Simulation summary

a Si dangling bond (backed by three C) near the interface of nitrided SiO2 on the polar faces of 4H-SiC, 0.7 Å into the 4H-SiC from interface 1, the Si face, (0001), of 4H-SiC against nitrided SiO2 by DFT-HSE06 (remark: one site in one model; this method failed its lab check) -> thermodynamic charge-state transition energy (+1/0) measured from the valence band top of 4H-SiC 1.54 eV, depth of the +1/0 charge transition level below the conduction band edge of 4H-SiC 1.60 eV, (+1/0) charge transition level above the a-SiO₂ VBM 4.09 eV, depth of the (+1/0) defect level below the conduction band edge of amorphous SiO₂ 3.38 eV, thermodynamic charge-state transition energy (0/-1) measured from the valence band top of 4H-SiC 2.83 eV, depth of the 0/-1 charge transition level below the conduction band edge of 4H-SiC 0.30 eV